DFT results

melt-quenched amorphous InGaZnO4 (quench rate 3 K/ps), O atom (bonded to 2 Ga and 1 Zn; 3.47 Å from the defect) at an O vacancy (charge +2; the missing O was bonded to 1 Ga and 2 Zn; nearest metals Ga at 2.0 Å, Zn at 2.1 Å, Zn at 2.7 Å, Ga at 3.1 Å and Ga at 3.1 Å) by DFT-r2SCAN (remark: such values missed their lab check; a learned potential made the glass; the structure isn't a minimum in HSE06; includes a lasting rearrangement of the glass) → nuclear quadrupole coupling constant C_Q of ¹⁷O 4.80 MHz, EFG asymmetry parameter η 0.44
hcp Ru(0001)/CrB-type HfAl(001) interface, bottom → top, 8:3 surface cells, ε_max = 2%, close-packed rows ∥ by DFT-PBEsol (remark: the same calculation in r2SCAN missed its lab check; an idealized interface) → work of adhesion between the lower Ru and the upper HfAl 4.43 J/m2